wurtzite aluminum nitride in P63mc, point defect Hf(Al), charge -1, spin 1, about Cs symmetry, nucleus: Al with 4 N at 1.81 to 1.90 Å, 3.24 Å from the atom with the most spin, mean of 2 alike by DD-PBE0 on HSE06 geometries (remark: the ground state is unsure; the isotropic part lacks core polarization) -> ²⁷Al isotropic hyperfine coupling constant 38.3 MHz, ²⁷Al anisotropic hyperfine constant b (A∥ = a + 2b) 1.64 MHz
alpha-aluminum oxide, Cl(O)-F(O), charge +1, spin 1/2, about C1 symmetry, nucleus: Al with 4 O at 1.77 to 2.01 Å and 1 Cl at 2.18 Å, 2.56 Å from the atom with the most spin by PBEsol on HSE06 geometries (remark: this charge is never the stable one; the isotropic part lacks core polarization) -> ²⁷Al isotropic hyperfine coupling constant 486 MHz, ²⁷Al anisotropic hyperfine constant b (A∥ = a + 2b) 21.7 MHz